DFT results

Q: What does HSE06 give for orthorhombic Sr<sub>15</sub>Sc<sub>32</sub>SnO<sub>64</sub> (space group #42)?
A: The calculated band gap with spin-orbit coupling is 3.06 eV.

Q: What does HSE06 give for monoclinic GeSi<sub>29</sub>N<sub>40</sub> (space group #6)?
A: The calculated band gap with spin-orbit coupling is 5.71 eV.

Task: estimate the HSE06 result for monoclinic Sr<sub>5</sub>ZnNb<sub>36</sub>O<sub>96</sub> (space group #5).
Answer: calculated band gap with spin-orbit coupling 3.39 eV

Task: estimate the HSE06 result for Ba24Bi15NbO64 (space group R3m).
Answer: calculated band gap with spin-orbit coupling 3.03 eV

Q: What does r2SCANh give for Cu7AuGa8O16 (space group C2/m)?
A: The calculated band gap with spin-orbit coupling is 2.02 eV, the density is 6.90 g/cm³ and the energy above competing phases is 20 meV/atom.

Q: What does HSE06 give for rhombohedral Cr<sub>15</sub>Ta<sub>16</sub>TeO<sub>88</sub> (space group #160)?
A: The calculated band gap with spin-orbit coupling is 3.10 eV.

Q: What does r2SCANh give for orthorhombic LuSc<sub>7</sub>Al<sub>24</sub>N<sub>32</sub> (space group #35)?
A: The calculated band gap with spin-orbit coupling is 4.01 eV, the density is 3.60 g/cm³ and the energy above competing phases is 216 meV/atom.

Q: What does r2SCANh give for monoclinic La<sub>24</sub>In<sub>7</sub>BO<sub>48</sub> (space group #8)?
A: The calculated band gap with spin-orbit coupling is 3.81 eV, the density is 6.30 g/cm³ and the energy above competing phases is 49 meV/atom.

Q: What does r2SCANh give for monoclinic Ti<sub>15</sub>Sn<sub>8</sub>SiO<sub>48</sub> (space group #5)?
A: The calculated band gap with spin-orbit coupling is 3.33 eV, the density is 5.39 g/cm³ and the energy above competing phases is 59 meV/atom.

Q: What does HSE06 give for rhombohedral Gd<sub>15</sub>Bi<sub>16</sub>InO<sub>48</sub> (space group #146)?
A: The calculated band gap with spin-orbit coupling is 3.55 eV.

Task: estimate the HSE06 result for Pb7In16ZrO40 (space group Fmm2).
Answer: calculated band gap with spin-orbit coupling 1.84 eV

Q: What does HSE06+D3 give for monoclinic SnSe<sub>15</sub>O<sub>32</sub> (space group #8)?
A: The calculated band gap with spin-orbit coupling is 4.29 eV, the density is 4.41 g/cm³ and the energy above competing phases is 57 meV/atom.

Task: estimate the HSEsol result for monoclinic Cs<sub>12</sub>SrHg<sub>11</sub>Sb<sub>12</sub>Se<sub>36</sub> (space group #8).
Answer: calculated band gap with spin-orbit coupling 1.72 eV, density 5.80 g/cm³ and energy above competing phases 47 meV/atom

Task: estimate the HSE06 result for rhombohedral Ba<sub>24</sub>Bi<sub>15</sub>O<sub>60</sub>(AsO<sub>4</sub>) (space group #160).
Answer: calculated band gap with spin-orbit coupling 3.00 eV

Task: estimate the HSE06 result for tetragonal In<sub>2</sub>S<sub>3</sub>.
Answer: calculated band gap with spin-orbit coupling 1.90 eV and energy above competing phases -40 meV/atom
When In2S3 (I41/amd) is measured, the band gap is 2.1 eV.

Task: estimate the HSE06 result for trigonal Ba<sub>12</sub>La<sub>8</sub>Ti<sub>8</sub>TaNb<sub>7</sub>O<sub>60</sub> (space group #156).
Answer: calculated band gap with spin-orbit coupling 4.02 eV

Task: estimate the HSEsol result for triclinic KAg<sub>7</sub>Ga<sub>8</sub>Te<sub>8</sub>S<sub>8</sub> (space group #1).
Answer: calculated band gap with spin-orbit coupling 1.57 eV, density 5.35 g/cm³ and energy above competing phases 66 meV/atom

Q: What does r2SCANh give for triclinic Mg<sub>8</sub>Cd<sub>7</sub>SnO<sub>16</sub> (space group #2)?
A: The calculated band gap with spin-orbit coupling is 1.67 eV, the density is 6.24 g/cm³ and the energy above competing phases is 140 meV/atom.

Q: What does r2SCANh give for Sr15ZnIn16O40 (space group P1)?
A: The calculated band gap with spin-orbit coupling is 2.09 eV, the density is 5.80 g/cm³ and the energy above competing phases is 68 meV/atom.

Q: What does r2SCANh give for monoclinic Zn<sub>16</sub>Ti<sub>7</sub>SnO<sub>32</sub> (space group #12)?
A: The calculated band gap with spin-orbit coupling is 2.94 eV, the density is 5.52 g/cm³ and the energy above competing phases is 32 meV/atom.

Q: What does HSE06 give for orthorhombic Pb<sub>15</sub>Zr<sub>16</sub>SnO<sub>48</sub> (space group #44)?
A: The calculated band gap with spin-orbit coupling is 3.11 eV and the density is 7.77 g/cm³.

Q: What does HSE06 give for Cd8Te7S (space group F-43m)?
A: The calculated band gap with spin-orbit coupling is 0.98 eV.

Q: What does HSEsol give for monoclinic Ba<sub>16</sub>Ti<sub>7</sub>SiSe<sub>32</sub> (space group #8)?
A: The calculated band gap with spin-orbit coupling is 2.70 eV, the density is 4.99 g/cm³ and the energy above competing phases is -1 meV/atom.

Q: What does HSE06 give for monoclinic CdZn<sub>23</sub>Ga<sub>24</sub>O<sub>24</sub>N<sub>24</sub> (space group #8)?
A: The calculated band gap with spin-orbit coupling is 1.70 eV.

Task: estimate the r2SCANh result for Be16Si15CAs32 (space group I-4).
Answer: calculated band gap with spin-orbit coupling 1.57 eV, density 4.17 g/cm³ and energy above competing phases 46 meV/atom

Task: estimate the r2SCANh result for Ag16Zn8ZrSi7Se32 (space group I-4).
Answer: calculated band gap with spin-orbit coupling 2.02 eV, density 5.38 g/cm³ and energy above competing phases 17 meV/atom

Q: What does HSE06 give for monoclinic Sc<sub>12</sub>Al<sub>11</sub>SbN<sub>24</sub> (space group #6)?
A: The calculated band gap with spin-orbit coupling is 1.98 eV, the density is 3.64 g/cm³ and the energy above competing phases is 253 meV/atom.

Q: What does HSE06 give for rhombohedral PbSc<sub>16</sub>Ge<sub>15</sub>O<sub>56</sub> (space group #166)?
A: The calculated band gap with spin-orbit coupling is 4.75 eV.

Task: estimate the HSE06 result for Ba12La7TmTi8Nb8O60 (space group P3m1) (remark: 4f levels left out).
Answer: calculated band gap with spin-orbit coupling 4.04 eV

Q: What does HSE06 give for trigonal In<sub>18</sub>Mo<sub>2</sub>TeO<sub>36</sub> (space group #147)?
A: The calculated band gap with spin-orbit coupling is 3.43 eV, the density is 7.05 g/cm³ and the energy above competing phases is 29 meV/atom.

Task: estimate the HSE06 result for Pm16MoSe7O48 (space group P-1) (remark: 4f levels left out).
Answer: calculated band gap with spin-orbit coupling 3.97 eV

Task: estimate the HSE06 result for TlLu7Y8O16(O2)8 (space group Cm).
Answer: calculated band gap with spin-orbit coupling 4.00 eV